According to PBE, HfWN2 [P-6] (+1.5% biaxial strain in the (0001) plane) has a density of states within about 0.4 eV of the Fermi level of 0.167 states/eV per atom, an energy relative to the unstrained cell of 9.564 meV/atom and a mean in-plane stress, positive in tension of 8.790 GPa.

At the SevenNet-0 (machine-learned potential) level, ordered SrHf0.5Ti0.5O3 [Amm2] (relaxed from orthorhombic Amm2) (remark: without LO-TO splitting) shows a highest zone-center phonon frequency of 745 cm-1.

According to PET-MAD-S 1.6 (machine-learned potential), Zr2N2O [P21/m] (-1.5% biaxial strain in the (001) plane) has a volume of 12.6 Å³/atom.

At the LDA level, Mg2Sb2O5 [P-3m1] shows a hole mass (harmonic mean over directions) of 1.539 m_e.